Relaxed structures from a DFT study of interstitial F at the Ga core of the Lomer edge dislocation in GaAs (F-43m)

They can include metastable forms and reference structures, such as a clean host or a free molecule. Learned potentials proposed many of the starting structures, and made any amorphous part.

The defect in the dipole's cell (As280FGa280, charge -3), relaxed in r2SCAN:
561
Lattice="19.9079 -20.1493 -2.0116 19.9108 20.1493 1.9971 0 0 16.0337" pbc="T T T"
Ga 19.969 -17.996 -0.009
As 22.071 -16.577 -0.01
As 18.097 -16.495 -0.006
Ga 24.435 -12.297 -0.01
Ga 20.455 -12.242 -0.007
Ga 16.55 -12.144 -0.007
Ga 12.632 -11.985 -0.005
As 26.51 -10.895 -0.012
As 18.537 -10.755 -0.007
As 22.464 -10.806 -0.008
As 10.615 -10.679 -0.004
As 14.64 -10.683 -0.005
Ga 8.632 -6.674 -0.004
Ga 12.597 -6.675 -0.005
Ga 16.496 -6.56 -0.004
Ga 20.37 -6.469 -0.008
Ga 24.39 -6.463 -0.01
Ga 28.486 -6.393 -0.011
Ga 32.566 -6.391 -0.012
As 10.614 -5.362 -0.005
As 6.721 -5.231 -0.004
As 14.501 -5.222 -0.004
As 18.353 -5.032 -0.006
As 22.322 -5.023 -0.009
As 26.368 -4.977 -0.008
As 34.682 -4.974 -0.015
As 30.526 -4.876 -0.011
Ga 9.383 -1.257 -0.033
Ga 11.8 -1.246 -0.022
Ga 5.554 -0.818 -0.004
Ga 15.642 -0.807 -0.004
Ga 1.555 -0.728 0.001
Ga 19.679 -0.734 -0.008
Ga 23.728 -0.695 -0.006
Ga 37.325 -0.691 -0.016
Ga 27.788 -0.628 -0.011
Ga 33.261 -0.626 -0.012
As 19.56 -19.4 1.993
Ga 18.312 -15.084 1.996
Ga 22.27 -15.144 1.986
As 24.36 -13.753 1.989
As 20.346 -13.663 1.996
As 16.481 -13.522 1.997
Ga 18.535 -9.359 1.996
Ga 22.465 -9.361 1.995
Ga 26.504 -9.405 1.991
Ga 10.615 -9.334 2
Ga 14.628 -9.335 1.998
As 8.606 -8.018 2.001
As 12.625 -8.02 1.999
As 16.58 -7.934 1.998
As 20.474 -7.896 1.996
As 24.472 -7.925 1.995
As 28.506 -7.889 1.993
Ga 10.607 -4.023 1.999
Ga 6.849 -3.867 2.001
Ga 14.366 -3.851 1.998
Ga 18.149 -3.613 1.997
Ga 22.129 -3.589 1.995
Ga 26.231 -3.516 1.996
Ga 34.819 -3.512 1.99
Ga 30.526 -3.372 1.993
As 8.782 -2.51 1.999
As 12.423 -2.497 2
As 5.124 -2.216 2.002
As 16.094 -2.205 1.998
As 20.041 -2.14 1.996
As 24.058 -2.117 1.998
As 36.991 -2.113 1.988
As 28.219 -2.012 1.993
As 32.83 -2.011 1.992
F 10.193 0.418 2.007
Ga 8.688 1.591 2.002
Ga 12.985 1.947 1.999
Ga 4.139 2.141 2.003
Ga 17.166 2.108 1.997
Ga 21.188 2.149 1.998
Ga 25.102 2.214 1.995
Ga 35.954 2.216 1.991
Ga 28.79 2.668 1.996
Ga 32.262 2.668 1.99
As 6.396 3.336 2.002
As 10.709 3.265 2
As 14.983 3.459 1.998
As 19.093 3.582 2
As 23.051 3.657 1.996
As 26.766 3.926 1.996
As 34.287 3.925 1.991
As 30.526 4.267 1.993
Ga 8.606 7.714 2
Ga 12.639 7.733 2
Ga 16.709 7.863 2
Ga 20.689 7.909 1.996
Ga 24.593 8.006 1.997
Ga 28.51 8.164 1.994
As 10.618 9.244 2
As 14.639 9.267 2.001
As 18.68 9.347 1.997
As 22.605 9.395 1.997
As 26.503 9.467 1.995
Ga 24.639 13.584 1.995
Ga 16.754 13.692 1.999
Ga 20.768 13.68 1.997
As 18.82 15.129 1.999
As 22.783 15.113 1.997
Ga 6.4 4.856 3.936
Ga 19.958 -17.999 3.997
As 22.053 -16.567 3.995
As 18.091 -16.493 4.001
Ga 24.438 -12.297 3.99
Ga 20.455 -12.242 3.999
Ga 16.55 -12.144 4
Ga 12.632 -11.985 4.003
As 26.508 -10.891 3.998
As 18.537 -10.755 4
As 22.466 -10.808 3.999
As 10.615 -10.679 4.003
As 14.64 -10.683 4.001
Ga 8.632 -6.674 4.006
Ga 12.596 -6.674 4.002
Ga 16.496 -6.56 4
Ga 20.37 -6.469 3.999
Ga 24.39 -6.463 3.998
Ga 28.486 -6.393 3.997
Ga 32.566 -6.391 3.997
As 10.614 -5.362 4.004
As 6.721 -5.231 4.006
As 14.501 -5.222 4
As 18.353 -5.032 4
As 22.322 -5.023 3.999
As 26.368 -4.977 4.001
As 34.682 -4.974 3.994
As 30.525 -4.876 3.997
Ga 9.384 -1.255 4.029
Ga 11.801 -1.246 4.022
Ga 5.553 -0.819 4.009
Ga 15.644 -0.807 3.999
Ga 1.555 -0.728 4.006
Ga 19.679 -0.734 4.001
Ga 23.728 -0.695 4.002
Ga 37.325 -0.691 3.992
Ga 27.789 -0.628 3.997
Ga 33.261 -0.626 3.997
As 7.738 0.509 4.034
As 13.443 0.535 3.992
As 3.686 0.707 3.993
As 17.536 0.697 3.999
As 21.579 0.747 4.002
As 25.605 0.839 3.999
As 35.447 0.84 3.995
As 29.279 1.33 4
As 31.771 1.331 3.994
Ga 10.634 4.704 4.026
Ga 14.833 4.909 3.998
Ga 18.881 5.007 4.002
Ga 22.832 5.066 3.999
Ga 26.677 5.298 4
Ga 34.376 5.298 3.994
Ga 30.527 5.566 3.997
As 8.569 6.217 4.006
As 12.673 6.245 4.016
As 16.797 6.411 4.005
As 20.8 6.489 4
As 24.662 6.629 4
As 28.516 6.83 3.998
As 32.537 6.83 3.996
Ga 10.619 10.746 4.006
Ga 14.641 10.754 4.006
Ga 18.677 10.793 4.002
Ga 22.605 10.79 4.001
Ga 26.514 10.815 3.999
As 16.672 12.23 4.003
As 24.56 12.213 3.999
As 12.637 12.262 4.005
As 20.667 12.253 4.001
Ga 22.984 16.533 4
Ga 19.013 16.565 4.002
As 21.097 18.011 4.001
As 19.558 -19.4 6.002
Ga 18.311 -15.085 6.005
Ga 22.264 -15.145 5.999
As 20.344 -13.662 6.004
As 24.348 -13.74 6.002
As 16.48 -13.522 6.004
Ga 18.535 -9.359 6.003
Ga 22.465 -9.361 6.002
Ga 26.503 -9.403 6.001
Ga 10.616 -9.336 6.008
Ga 14.629 -9.336 6.005
As 8.606 -8.022 6.008
As 12.625 -8.021 6.005
As 16.58 -7.933 6.004
As 20.474 -7.897 6.003
As 24.471 -7.925 6.003
As 28.505 -7.888 6.002
Ga 10.62 -4.04 6.018
Ga 6.833 -3.883 6.022
Ga 14.39 -3.873 6.016
Ga 18.155 -3.616 6.004
Ga 22.131 -3.589 6.003
Ga 26.232 -3.516 6.005
Ga 34.819 -3.512 5.998
Ga 30.525 -3.371 6.001
As 8.78 -2.552 6.027
As 12.448 -2.527 6.017
As 5.12 -2.22 6.011
As 16.102 -2.209 6.001
As 20.045 -2.141 6.004
As 24.06 -2.117 6.006
As 36.99 -2.113 5.996
As 28.22 -2.011 6.002
As 32.83 -2.01 6.001
Ga 8.166 1.904 6.009
Ga 13.035 1.912 5.999
Ga 4.066 2.096 6.005
Ga 17.168 2.102 6.003
Ga 21.187 2.149 6.006
Ga 25.101 2.214 6.003
Ga 35.95 2.215 5.999
Ga 28.789 2.668 6.004
Ga 32.261 2.668 5.998
As 10.614 3.119 5.996
As 6.24 3.476 6
As 14.984 3.468 6.006
As 19.091 3.583 6.007
As 23.05 3.657 6.004
As 26.765 3.926 6.003
As 34.285 3.926 5.998
As 30.525 4.267 6.001
Ga 8.597 7.716 6.005
Ga 12.644 7.736 6.017
Ga 16.708 7.863 6.009
Ga 20.688 7.909 6.004
Ga 24.593 8.006 6.004
Ga 28.51 8.164 6.002
As 10.616 9.241 6.01
As 14.641 9.27 6.014
As 18.68 9.346 6.006
As 22.605 9.395 6.005
As 26.502 9.467 6.002
Ga 24.638 13.583 6.003
Ga 16.754 13.692 6.007
Ga 20.768 13.68 6.005
As 18.82 15.129 6.006
As 22.783 15.114 6.003
Ga 19.955 -18 8.008
As 22.05 -16.566 8.007
As 18.091 -16.492 8.01
Ga 24.435 -12.289 8.006
Ga 20.455 -12.243 8.009
Ga 16.551 -12.146 8.008
Ga 12.633 -11.986 8.011
As 26.51 -10.893 8.005
As 18.538 -10.756 8.007
As 22.463 -10.804 8.009
As 10.615 -10.682 8.011
As 14.641 -10.685 8.008
Ga 8.632 -6.683 8.015
Ga 12.603 -6.687 8.015
Ga 16.506 -6.569 8.013
Ga 20.373 -6.471 8.008
Ga 24.39 -6.463 8.007
Ga 28.486 -6.392 8.006
Ga 32.565 -6.39 8.005
As 10.62 -5.38 8.017
As 6.717 -5.244 8.022
As 14.509 -5.236 8.016
As 18.356 -5.034 8.009
As 22.323 -5.023 8.007
As 26.368 -4.977 8.009
As 34.682 -4.974 8.002
As 30.525 -4.875 8.005
Ga 9.391 -1.258 8.009
Ga 11.828 -1.25 8.011
Ga 5.555 -0.826 8.014
Ga 15.666 -0.82 8.008
Ga 1.546 -0.737 8.015
Ga 19.685 -0.736 8.009
Ga 23.731 -0.695 8.01
Ga 37.322 -0.692 8.001
Ga 27.789 -0.628 8.006
Ga 33.26 -0.626 8.005
As 7.753 0.521 8.016
As 13.469 0.529 8.008
As 3.683 0.696 8.014
As 17.544 0.698 8.008
As 21.582 0.748 8.011
As 25.606 0.84 8.007
As 35.446 0.84 8.004
As 29.279 1.331 8.009
As 31.77 1.331 8.002
Ga 10.614 4.63 8.008
Ga 6.404 4.905 8.008
Ga 14.824 4.91 8.01
Ga 18.877 5.006 8.011
Ga 22.83 5.066 8.008
Ga 26.676 5.298 8.008
Ga 34.376 5.298 8.002
Ga 30.526 5.566 8.005
As 8.582 6.211 8.011
As 12.649 6.216 8.011
As 16.792 6.409 8.013
As 20.797 6.488 8.008
As 24.66 6.628 8.008
As 28.515 6.829 8.005
As 32.536 6.83 8.004
Ga 10.617 10.746 8.013
Ga 14.642 10.755 8.017
Ga 18.676 10.792 8.01
Ga 22.604 10.789 8.009
Ga 26.513 10.813 8.007
As 16.672 12.231 8.012
As 24.559 12.211 8.007
As 12.636 12.262 8.014
As 20.666 12.252 8.009
Ga 22.98 16.527 8.01
Ga 19.012 16.564 8.01
As 21.096 18.009 8.007
As 19.558 -19.4 10.013
Ga 18.311 -15.084 10.015
Ga 22.264 -15.145 10.014
As 20.343 -13.661 10.014
As 24.348 -13.74 10.01
As 16.48 -13.521 10.014
Ga 18.541 -9.365 10.014
Ga 22.466 -9.361 10.015
Ga 26.504 -9.404 10.009
Ga 10.616 -9.342 10.016
Ga 14.634 -9.343 10.015
As 8.605 -8.029 10.018
As 12.63 -8.033 10.015
As 16.586 -7.942 10.015
As 20.476 -7.897 10.014
As 24.472 -7.925 10.011
As 28.505 -7.888 10.009
Ga 10.617 -4.041 10.016
Ga 6.841 -3.872 10.018
Ga 14.387 -3.866 10.015
Ga 18.159 -3.62 10.014
Ga 22.133 -3.59 10.012
Ga 26.233 -3.516 10.013
Ga 34.818 -3.513 10.006
Ga 30.525 -3.371 10.01
As 8.791 -2.526 10.016
As 12.438 -2.52 10.017
As 5.121 -2.218 10.019
As 16.106 -2.212 10.015
As 20.046 -2.142 10.013
As 24.061 -2.117 10.015
As 36.99 -2.114 10.005
As 28.22 -2.011 10.01
As 32.829 -2.01 10.009
Ga 8.181 1.9 10.018
Ga 13.04 1.906 10.016
Ga 4.061 2.097 10.02
Ga 17.169 2.101 10.013
Ga 21.187 2.149 10.015
Ga 25.101 2.215 10.011
Ga 35.949 2.215 10.008
Ga 28.789 2.668 10.013
Ga 32.261 2.669 10.006
As 10.615 3.107 10.017
As 6.245 3.466 10.018
As 14.983 3.467 10.015
As 19.091 3.583 10.016
As 23.05 3.658 10.012
As 26.765 3.926 10.012
As 34.285 3.927 10.007
As 30.525 4.267 10.01
Ga 8.601 7.712 10.017
Ga 12.632 7.718 10.016
Ga 16.705 7.863 10.016
Ga 20.685 7.907 10.012
Ga 24.591 8.004 10.012
Ga 28.509 8.163 10.009
As 10.616 9.239 10.017
As 14.632 9.26 10.017
As 18.677 9.345 10.013
As 22.602 9.392 10.011
As 26.501 9.465 10.01
Ga 24.632 13.575 10.016
Ga 16.754 13.694 10.015
Ga 20.766 13.678 10.014
As 18.82 15.13 10.014
As 22.782 15.11 10.013
Ga 19.957 -17.998 12.018
As 22.052 -16.566 12.018
As 18.091 -16.492 12.019
Ga 24.439 -12.297 12.023
Ga 20.456 -12.243 12.021
Ga 16.552 -12.146 12.019
Ga 12.633 -11.986 12.021
As 26.508 -10.891 12.012
As 18.538 -10.756 12.02
As 22.466 -10.808 12.019
As 10.616 -10.681 12.022
As 14.642 -10.685 12.021
Ga 8.632 -6.683 12.02
Ga 12.603 -6.687 12.016
Ga 16.506 -6.569 12.016
Ga 20.373 -6.47 12.018
Ga 24.391 -6.464 12.016
Ga 28.486 -6.393 12.015
Ga 32.565 -6.391 12.013
As 10.62 -5.379 12.016
As 6.717 -5.245 12.013
As 14.509 -5.237 12.014
As 18.356 -5.034 12.02
As 22.324 -5.023 12.016
As 26.368 -4.977 12.018
As 34.682 -4.974 12.01
As 30.525 -4.876 12.014
Ga 9.392 -1.258 12.022
Ga 11.828 -1.25 12.023
Ga 5.555 -0.826 12.024
Ga 15.666 -0.82 12.022
Ga 1.546 -0.737 12.026
Ga 19.685 -0.736 12.017
Ga 23.73 -0.695 12.019
Ga 37.322 -0.692 12.01
Ga 27.789 -0.628 12.014
Ga 33.26 -0.626 12.014
As 7.753 0.521 12.02
As 13.469 0.529 12.024
As 3.683 0.696 12.027
As 17.544 0.698 12.018
As 21.582 0.748 12.019
As 25.606 0.84 12.015
As 35.446 0.84 12.013
As 29.279 1.331 12.017
As 31.77 1.331 12.011
Ga 10.615 4.631 12.025
Ga 6.404 4.905 12.029
Ga 14.824 4.911 12.021
Ga 18.877 5.006 12.021
Ga 22.83 5.066 12.017
Ga 26.676 5.298 12.017
Ga 34.376 5.298 12.011
Ga 30.526 5.567 12.014
As 8.582 6.212 12.023
As 12.649 6.217 12.021
As 16.792 6.409 12.021
As 20.797 6.489 12.017
As 24.66 6.628 12.017
As 28.515 6.83 12.015
As 32.537 6.83 12.013
Ga 10.617 10.746 12.021
Ga 14.641 10.755 12.018
Ga 18.675 10.792 12.018
Ga 22.599 10.782 12.017
Ga 26.511 10.808 12.016
As 16.671 12.23 12.017
As 24.553 12.201 12.016
As 12.636 12.262 12.02
As 20.664 12.251 12.018
Ga 22.98 16.525 12.017
Ga 19.01 16.562 12.019
As 21.095 18.007 12.018
As 19.56 -19.399 14.021
Ga 18.313 -15.084 14.024
Ga 22.27 -15.144 14.028
As 24.36 -13.752 14.023
As 20.346 -13.664 14.024
As 16.481 -13.522 14.023
Ga 18.535 -9.359 14.023
Ga 22.465 -9.361 14.022
Ga 26.504 -9.405 14.02
Ga 10.616 -9.336 14.025
Ga 14.629 -9.336 14.024
As 8.606 -8.022 14.027
As 12.626 -8.022 14.025
As 16.58 -7.934 14.025
As 20.474 -7.896 14.022
As 24.472 -7.925 14.02
As 28.506 -7.889 14.018
Ga 10.621 -4.04 14.015
Ga 6.832 -3.884 14.013
Ga 14.391 -3.874 14.015
Ga 18.155 -3.616 14.024
Ga 22.132 -3.59 14.02
Ga 26.232 -3.516 14.022
Ga 34.819 -3.513 14.015
Ga 30.526 -3.372 14.018
As 8.78 -2.552 14.004
As 12.449 -2.527 14.017
As 5.12 -2.22 14.028
As 16.102 -2.209 14.029
As 20.045 -2.141 14.022
As 24.06 -2.117 14.023
As 36.99 -2.113 14.014
As 28.219 -2.011 14.019
As 32.83 -2.01 14.018
Ga 8.166 1.904 14.027
Ga 13.034 1.913 14.032
Ga 4.066 2.096 14.035
Ga 17.168 2.102 14.023
Ga 21.187 2.149 14.024
Ga 25.101 2.215 14.02
Ga 35.95 2.216 14.017
Ga 28.789 2.668 14.022
Ga 32.261 2.668 14.015
As 10.615 3.121 14.037
As 6.24 3.476 14.037
As 14.984 3.468 14.025
As 19.091 3.583 14.025
As 23.05 3.657 14.021
As 26.765 3.926 14.021
As 34.285 3.926 14.016
As 30.525 4.267 14.018
Ga 8.597 7.716 14.03
Ga 12.643 7.736 14.016
Ga 16.708 7.863 14.024
Ga 20.687 7.908 14.022
Ga 24.592 8.004 14.022
Ga 28.51 8.163 14.02
As 10.616 9.241 14.024
As 14.641 9.27 14.021
As 18.679 9.346 14.022
As 22.603 9.392 14.023
As 26.502 9.464 14.021
Ga 24.632 13.574 14.015
Ga 16.752 13.691 14.023
Ga 20.766 13.678 14.022
As 18.819 15.128 14.023
As 22.782 15.11 14.021
As 7.739 0.509 16.002
As 13.441 0.536 16.039
As 3.686 0.707 16.047
As 17.535 0.697 16.027
As 21.579 0.747 16.028
As 25.605 0.839 16.024
As 35.447 0.84 16.021
As 29.279 1.33 16.025
As 31.771 1.331 16.019
Ga 10.635 4.704 16.008
Ga 14.833 4.909 16.033
Ga 18.88 5.007 16.03
Ga 22.832 5.066 16.026
Ga 26.677 5.298 16.026
Ga 34.377 5.298 16.02
Ga 30.527 5.566 16.023
As 8.569 6.218 16.028
As 12.673 6.246 16.017
As 16.797 6.411 16.029
As 20.8 6.489 16.026
As 24.662 6.628 16.026
As 28.516 6.829 16.024
As 32.537 6.83 16.022
Ga 10.619 10.746 16.028
Ga 14.641 10.753 16.029
Ga 18.677 10.792 16.026
Ga 22.604 10.789 16.026
Ga 26.513 10.813 16.024
As 16.672 12.23 16.027
As 24.559 12.211 16.024
As 12.637 12.262 16.029
As 20.666 12.252 16.027
Ga 22.98 16.528 16.025
Ga 19.011 16.563 16.028
As 21.096 18.009 16.029
Ga 6.401 4.856 16.101
